First-principles data

Q: What does rev-vdW-DF2 give for MoCl5 adsorbed on Mo(110) precovered with 5.3 CO per nm² (1.12 nm² cell) (remark: an adsorbed state may be short-lived; it may split as it lands)?
A: The shortest adsorbate-surface Mo-Mo bond length is 2.59 Å, the minimum adsorbate–surface Cl–Mo distance is 2.53 Å and the length of the longest Mo-Cl bond within the adsorbed species is 2.76 Å.

Task: estimate the LAK ΔSCF on r²SCAN geometries result for an O atom (bonded to 3 Hf at 1.95 to 2.21 Å; 3.3 Å from the defect's centre; 4.3 Å into the amorphous HfO2 from the electrode's outer plane) at Cl on O's site (2.4 Å into the amorphous HfO2 from the electrode's outer plane) in a stack of a-HfO2/a-SiO2 MIM structure (TiN(001) electrodes, added O dose of 1.7 × 10¹⁴ atoms/cm²) (remark: atoms' shifts narrowly missed their lab check; one small model of the interface; the stack has a lower, rebuilt form; includes a wider rearrangement of the stack).
Answer: O 1s core-level shift relative to the same atom in the defect-free structure 0.67 eV

Q: What does optB88-vdW//rev-vdW-DF2 give for HN(CH3)2(ads) → N(CH3)2(ads) + H(ads) on Al-terminated D023-ZrAl3(110) (remark: the same calculation in rev-vdW-DF2 missed its lab check)?
A: The activation barrier relative to the adsorbed reactant is 1.01 eV and the transition-state energy relative to the gas-phase reactant is -0.27 eV.

Q: What does RPBE give for N diffusion along the coincidence interface of Ru(0001) with N-terminated wurtzite AlN(000-1) (matched at 4:3 surface cells, rotated by 30°, AlN strained by 0.5% and 0.5%) (remark: the same calculation in r2SCAN missed its lab check; an idealized interface)?
A: The energy of the segregated solute minus that at its most stable site in bulk Ru is -0.62 eV.

Q: What does r²SCAN+rVV10 give for the reaction B-O-H* + InMe3 → B-O-InMe2* + CH4 (next cycle's ligand exchange; following O-H* + BCl3 → O-BCl2* + HCl and then O-BCl2* + H2O → O-BCl(OH)* + HCl and then O-BCl(OH)* + H2O → O-B(OH)2* + HCl; the grafted B is bonded to one O of the surface) on α-cristobalite SiO2(101) with a single-silanol density of 4.9 nm⁻² (cell area 1.63 nm²) (remark: other bonds change too)?
A: The d(In–O) of the new bond in the product is 2.47 Å.

Task: estimate the LAK on r²SCAN geometries result for an O atom (bonded to 3 In at 2.06 to 2.08 Å) in amorphous phase of In-Ga-Zn-O with 3:1:1 cation stoichiometry (pristine, quenched model 5) (remark: such values missed their lab check; a learned potential made the glass).
Answer: ¹⁷O QCC (C_Q) 2.81 MHz

Task: estimate the r²SCAN+rVV10 result for a 3-atom Bi cluster on Ru(0001), with a full layer of H in fcc hollows (lowest form found, unreacted with the surface) (remark: this method missed its lab check).
Answer: mean adsorption energy per atom relative to free atoms (positive = exothermic) 2.87 eV

Task: estimate the DD-PBE0 on HSE06 geometries result for Ca on Al's site next to Mg on Al's site in α-Al2O3 [R-3c] (charge -1, spin 1/2, about C1 symmetry, nucleus: Al with 6 O at 1.82 to 1.98 Å, 1.92 Å from the atom with the most spin).
Answer: ²⁷Al quadrupolar coupling constant 3.86 MHz and Voronoi atomic spin population ρ -0.009 electrons

Task: estimate the HSE06 on r²SCAN geometries result for InSb (F-43m) with Si on 6.25% of the In sites (9.0×10²⁰ cm⁻³) (periodic array of neutral dopants, at the undoped r2SCAN+rVV10 lattice, no spin-orbit coupling) (remark: not checked against measurements).
Answer: energy shift of the top of the valence band on doping, with the cores of the host atoms lined up -0.091 eV, VBM spectral weight 96 %, silicon character of the valence band edge 0.5 %, energy shift of the bottom of the conduction band on doping, with the cores of the host atoms lined up -0.294 eV, spectral weight retained by the conduction band edge 92 % and Si contribution to the conduction band minimum 4.2 %

Q: What does r²SCAN ΔSCF on r²SCAN+rVV10 geometries give for a Br atom (bonded to Ti of the surface; one of 2 alike) of reacted Br2 (split into 2 × Br (on Ti)) on clean TiN(100) (coverage 0.86 × 10¹⁴ cm⁻²) (remark: not checked against measurements; other products may be lower)?
A: The Br 3d5/2 XPS BE shift (ref. Br bonded to Br in Br2 gas, adsorbate-free surface WF added) is -6.40 eV, the bromine 3d5/2 binding energy shift excluding final-state relaxation (measured from Br bonded to one neighbouring Br in Br2 vapour, aligned to the vacuum level by adding the adsorbate-free work function) is -3.84 eV and the Br 3d5/2 binding-energy shift due to final-state effects (relative to Br bonded to Br in Br2 gas, with the adsorbate-free surface's work function added) is -2.56 eV.

Task: estimate the r²SCAN+rVV10 result for Y-doped layered hexagonal AlN (33.3% of cation sites, layers held flat) (lattice-matched in plane to wurtzite (0001), biaxially strained by 0%, one SQS supercell (Al32Y16N48)) (remark: not checked against measurements).
Answer: relative energy with respect to the wurtzite film 334.6 meV per formula unit

Q: What does HSE06 ΔSCF give for an O atom (bonded to 1 H at 1.02 Å and 3 In at 2.17 to 2.26 Å; bonded to the added H; 3.4 Å into the amorphous In2O3 from the interface) at an O vacancy with added 2 H (charge +4; 5.2 Å into the amorphous In2O3 from the interface) in a stack of amorphous HfO2 on amorphous In2O3 (remark: atoms' shifts narrowly missed their lab check; one small model of the interface; includes a wider rearrangement of the stack; an unsure alignment; the passivant doesn't stay bonded at the defect)?
A: The core-level shift (CLS) of O 1s from its mean binding energy inside the pristine (defect-free) amorphous In2O3 is 1.37 eV.